Fe13 Ge3 (#221)
functional: PBEsol+DMFT
largest screened d-shell local moment in the paramagnetic phase: 2.415 μB
largest instantaneous d-shell magnetic moment: 2.647 μB

Ca1 Cu2 O3 (#59), Rh(Cu), dopant: Rh, 25%
functional: PBEsol+DMFT
largest screened d-shell local moment in the paramagnetic phase: 0.772 μB
largest instantaneous d-shell magnetic moment: 1.169 μB

Ge1 Mn1 Sc1 (#157), neutral Sc(Mn), 27-atom host supercell
functional: PBEsol+DMFT
largest screened d-shell local moment in the paramagnetic phase: 3.146 μB
largest instantaneous d-shell magnetic moment: 3.388 μB

Ag2 In3 La3 Rh1 (#189)
functional: PBEsol+DMFT
largest screened d-shell local moment in the paramagnetic phase: 0.073 μB
largest instantaneous d-shell magnetic moment: 1.189 μB
m*/m_band: 1.018